Simulation summary

| compound | case | functional | remark | result |
|---|---|---|---|---|
| V_O at the 180° (100) DW in polar o-phase HfO2 (Pca2_1) | with the tetragonal pattern reversed and the polar layers in register, charge +2, defect at (0.25, 0.25, 0.25) of the non-polar parent's cell, 4-fold O site, one defect per 51 Å² of wall, wall moving with oxygen crossing the cation plane | r2SCAN on r2SCAN+rVV10 geometries | not checked against measurements; the wall slides freely from some places; uncorrected for its images' field, which can attract the wall | overall activation energy for the domain wall to cross the defect, easier direction 0.508 eV; overall migration barrier of the domain wall past the defect in the harder direction 0.514 eV |
| double Sc-for-Ga substitution, as a pair, at the (21-30)-plane 180° domain wall in wurtzite GaN | IDB*, kink density 1 per 2.5 cells, wall displacement via kink migration, defect charge state q = 0, located at (0.333, 0.667, 0) and (-0.667, -0.333, 0) in the non-polar reference (parent) cell, wall coverage one per 87 Å² | r2SCAN+rVV10 | not checked against measurements | overall activation energy for the domain wall to cross the defect, easier direction 1.256 eV; overall migration barrier of the domain wall past the defect in the harder direction 1.257 eV; energy barrier for moving the defect-free domain wall over the same wall area 1.138 eV |
| double Sc-for-Al substitution, as a pair, at the (21-30)-plane 180° domain wall in wurtzite AlN | IDB*, kink density 1 per 2.5 cells, wall displacement via kink migration, defect charge state q = 0, located at (0.333, 0.667, 0) and (-0.333, 0.333, -0.5) in the non-polar reference (parent) cell, wall coverage one per 82 Å² | HSE06 on r2SCAN+rVV10 geometries | not checked against measurements | overall activation energy for the domain wall to cross the defect, easier direction 1.215 eV; overall migration barrier of the domain wall past the defect in the harder direction 1.215 eV; energy barrier for moving the defect-free domain wall over the same wall area 1.011 eV |
| Ta in place of Hf paired with N in place of O at the 180° domain wall on (010) in polar orthorhombic (Pca21) Hf0.5Zr0.5O2 | wall retaining the tetragonal pattern and polar-layer alignment and moving with O kept inside its cation tetrahedron, layer-by-layer cation order along [001], q = 0, defect at reduced coordinates (0, 0, 0) and (0.25, -0.25, 0.25) of the nonpolar parent structure, 3-fold oxygen site, 53 Å² of wall per defect | LDA on r2SCAN+rVV10 geometries | not checked against measurements; the wall slides freely from some places | overall activation energy for the domain wall to cross the defect, easier direction 0.229 eV; overall migration barrier of the domain wall past the defect in the harder direction 0.644 eV |